Ti₂Al₅ (R-3m, #166); MACE-MPA-0 (machine-learned potential) (remark: without LO-TO splitting); highest optical phonon frequency at Γ: 294 cm^-1
C₂₈H₃₀O₂S₂ (P-1, #2), at 3 GPa; r2SCAN+D3(BJ) (remark: without LO-TO splitting); highest optical phonon frequency at Γ: 3231 cm^-1
Ni₈AgIn₃ (P-6m2, #187); PET-OMat-S (machine-learned potential) (remark: without LO-TO splitting); highest optical phonon frequency at Γ: 241 cm^-1
Ni5TlP (P4/mmm); SevenNet-l3i5 (machine-learned potential) (remark: without LO-TO splitting); highest optical phonon frequency at Γ: 325 cm^-1
CaSiF₆ (R-3, #148); PET-MAD-S 1.6 (machine-learned potential) (remark: without LO-TO splitting); highest optical phonon frequency at Γ: 706 cm^-1
CdHfN2 (I41/amd); PET-MAD-S 1.6 (machine-learned potential) (remark: without LO-TO splitting); highest optical phonon frequency at Γ: 529 cm^-1
ZnCdGe₂P₃As (P1, #1); MACE-MPA-0 (machine-learned potential) (remark: without LO-TO splitting); highest optical phonon frequency at Γ: 337 cm^-1
YInF6 (R-3); PBEsol (remark: without LO-TO splitting); highest optical phonon frequency at Γ: 606 cm^-1